Simulation summary

formula  system  functional  remark  reactive adsorption energy relative to the gas-phase molecule (negative = exothermic) [eV]
CF on clean Si(100)-p(2×2) with buckled dimers  coverage 0.85 per nm², reacted: split into C (on Si) and F (on Si), 1 C-F bond opened  ωB97M-V//r2SCAN+rVV10  the same calculation in r2SCAN+rVV10 missed its lab check; other products may be lower  -5.60
Hf(OEt)4 adsorbed on amorphous SiO2 with 4.1 OH per nm²  coverage 0.34 per nm², reacted: split into HfC6H15O3 (on O) and C2H5O (on Si), 1 Hf-O bond opened  HSE06-D3//r2SCAN+rVV10  the same calculation in r2SCAN+rVV10 missed its lab check; one small patch, and a learned potential made the glass; counts from the monomer, though the vapour can be largely dimers; the surface is metastable, as it has a lower form; other products may be lower  -1.94